Calculated properties

formula; symmetry; case; functional; remark; result
tetragonal Cu1 K1 O1; I4/mmm; (001) in-plane biaxial strain of +1.5%; SevenNet-l3i5 (machine-learned potential); without LO-TO splitting; maximum zone-center phonon frequency (no LO-TO splitting) 559 cm⁻¹
VMnZn; I4mm; -; HSE; -; "c13 118.3 GPa; c33 203.0 GPa; c44 113.2 GPa; Voigt-Reuss-Hill Poisson ratio ν_VRH 0.245; polycrystalline longitudinal sound velocity 6.471 km/s; transverse acoustic velocity vT in polycrystalline form 3.760 km/s"
orthorhombic ordered HgS0.75Te0.25; Amm2; -; GGA-PBEsol; -; formation energy -0.16 eV atom⁻¹
YPt2Cu; P4/mmm; on the lattice of YPt2Pd; r²SCAN; -; "ρ0λ within the basal plane 23.49 10⁻¹⁶ Ω m²; c-axis resistivity–mean free path product 21.47 10⁻¹⁶ Ω m²"
tetragonal C1 Ir1 Sr2 Zn1; P4/mmm; -; GGA-PBEsol; -; "c33 354.8 GPa; c44 22.19 GPa; directionally averaged bare plasma frequency 4.511 eV; intraband plasma frequency ωp (E ∥ ab) 3.457 eV; c-axis Drude plasma frequency 6.095 eV; direction-averaged ρλ 15.26 10⁻¹⁶ Ω m²"
A15 Ta3Au; Pm-3n; -; PBEsol+SOC; -; N(E) within ~0.2 eV of EF 1.359 states/eV per atom
tetragonal Cu2 Se4 Zn1 Zr1; I-42m; +4.5% [001]/[100] shear strain; GGA-PBEsol; doubtful; "direction-averaged optical dielectric constant 10.64; direction-averaged n(0) 3.262"
Nb3Ru; Fm-3m; -; HISS; -; volume 16.3 Å3/atom